Computed values

At the r2SCAN+rVV10 level, neptunium-237 Mössbauer spectra of NpSc2Na2Se6 in C2/m shows a chemical isomer shift of neptunium with respect to NpAl2 of -2 mm/s.
At the DFT (r2SCAN) level, CoPaUS4 in P-1 shows an absolute value of the spin moment μ_S at the Co site (SOC included) of 1.65 μB, an absolute value of the spin moment μ_S at the Pa site (SOC included) of 0.46 μB and an absolute value of the spin moment μ_S at the U site (SOC included) of 2.23 μB.
At the r2SCAN+rVV10 level, Rb4I3Cl in Cmmm shows an E_f of -1.83 eV/atom.
According to DFT (r2SCAN), In3Ag2Ca in Immm has a shortest Ag–Ag distance of 2.73 Å, a d_NN(Ag–In) of 2.76 Å and a d_NN(Ca–Ag) of 3.23 Å.
According to hybrid DFT (HSE06), Eu2SrSbI3 in P4/mmm has a calculated bandgap of 1.08 eV.
According to DFT (r2SCAN), YbKO2 in P63/mmc has an electron density-of-states effective mass of 13 m₀, an effective DOS N_c (T = 300 K) of 1.2e+21 per cm³, a spacing of the two lowest conduction bands in the spin channel of the CBM of 0.00 eV, an energy separation to the opposite-spin conduction band minimum of 2.96 eV, a m_h* of 2.8 m₀ and a m_dh* of 4.8 m₀.
According to DFT (r2SCAN), LaAu3Zn in Pnma has an electric field gradient (EFG) V_zz at lanthanum nuclei of -9.58 ×10²¹ V/m², an EFG asymmetry parameter η at the La site of 0.24, an absolute value of the nuclear quadrupole coupling constant of lanthanum of 47.7 MHz, a highest nuclear quadrupole resonance frequency of lanthanum of 10.2 MHz, an electric field gradient (EFG) V_zz at zinc nuclei of 5.02 ×10²¹ V/m² and an EFG asymmetry parameter η at the Zn site of 0.78.
At the r2SCAN+rVV10 level, Y4Te2SeS4 in C2/m shows a m_e* of 0.58 m₀.
At the DFT (r2SCAN) level, GaAuSc4O in Cmcm shows a V/N of 18.4 Å³ per atom.
According to DFT (r2SCAN), Au2FeZr6 in P-62m has a maximum ρλ over the transport axes of 23.1 ×10⁻¹⁶ Ω m² and a current spin polarization of -9 %.
At the DFT (r2SCAN) level, ScTa6Sn6 in P6/mmm shows a shortest Ta–Ta distance of 2.86 Å, a d_NN(Ta–Sn) of 2.90 Å and a d_NN(Sc–Sn) of 3.04 Å.
At the DFT (r2SCAN) level, Cu3P11 in Cm shows an average partial charge on copper by Bader partitioning of 0.33 e and an average partial charge on phosphorus by Bader partitioning of -0.09 e.
According to r2SCAN+rVV10, In2NpCl8 in C2/m has a local magnetic moment on Np of 2.83 μB.
At the DFT (r2SCAN) level, Ga2MgSr2 in C2/m shows a V/N of 28.7 Å³ per atom.
According to r2SCAN+rVV10, C8H4Cl2CuN2S4 in C2/m has an absolute value of the nuclear quadrupole coupling constant of nitrogen of 2.78 MHz and a highest nuclear quadrupole resonance frequency of nitrogen of 2.19 MHz.
At the DFT (r2SCAN) level, Zn2Ti3N in P4132 shows a Fermi-level density of states of 0.74 per eV per atom.